Calculated properties

Formula; Space group; System; Method; Remark; Result
CuAu-ordered CuAlSe2; -; carriers: electrons; a model fitted to full electron-phonon transport (PBEsol, on bands fitted to HSE06's, with spin-orbit coupling); -; highest direction-averaged electron power factor (PF), modelled by a fit to full matrix elements 9.9 μW/(cm K²)
monoclinic BaSe2; #15; -; a model fitted to full electron-phonon transport (PBEsol, on bands fitted to HSE06's); not converged; highest direction-averaged electron power factor (PF), modelled by a fit to full matrix elements 3.0 μW/(cm K²)
cubic BSb; -; carriers: both; a model fitted to full electron-phonon transport (PBEsol, on bands fitted to HSE06's, with spin-orbit coupling); -; "highest direction-averaged electron power factor (PF), modelled by a fit to full matrix elements 64 μW/(cm K²); peak directionally averaged thermoelectric power factor for holes, predicted by a model fit to full matrix elements 88 μW/(cm K²)"
rhombohedral CdAl3As3Se; #160; carriers: electrons; a model fitted to full electron-phonon transport (PBEsol, on bands fitted to HSE06's, with spin-orbit coupling); -; highest direction-averaged electron power factor (PF), modelled by a fit to full matrix elements 10 μW/(cm K²)
orthorhombic BiSbSe3; -; carriers: electrons; a model fitted to full electron-phonon transport (PBEsol, on bands fitted to HSE06's, with spin-orbit coupling); -; highest direction-averaged electron power factor (PF), modelled by a fit to full matrix elements 8.6 μW/(cm K²)
GaGeO2N; C2/m; carriers: electrons; a model fitted to full electron-phonon transport (PBEsol, on bands fitted to HSE06's); -; highest direction-averaged electron power factor (PF), modelled by a fit to full matrix elements 7.7 μW/(cm K²)
trigonal KPrCd2S4; #164; carriers: electrons; a model fitted to full electron-phonon transport (PBEsol, on bands fitted to HSE06's); -; highest direction-averaged electron power factor (PF), modelled by a fit to full matrix elements 2.3 μW/(cm K²)
cubic K2Ge2O3; #199; carriers: both; a model fitted to full electron-phonon transport (PBEsol, on bands fitted to HSE06's, with spin-orbit coupling); -; highest direction-averaged electron power factor (PF), modelled by a fit to full matrix elements 5.7 μW/(cm K²)
tetragonal MgIn2SiP4; #121; carriers: electrons; a model fitted to full electron-phonon transport (PBEsol, on bands fitted to HSE06's, with spin-orbit coupling); -; highest direction-averaged electron power factor (PF), modelled by a fit to full matrix elements 18 μW/(cm K²)
Sr4SnO6; R-3c; -; a model fitted to full electron-phonon transport (PBEsol, on bands fitted to HSE06's); -; highest direction-averaged electron power factor (PF), modelled by a fit to full matrix elements 2.0 μW/(cm K²)
tetragonal HgZn2BeSe4; #121; carriers: electrons; a model fitted to full electron-phonon transport (PBEsol, on bands fitted to HSE06's); -; highest direction-averaged electron power factor (PF), modelled by a fit to full matrix elements 5.5 μW/(cm K²)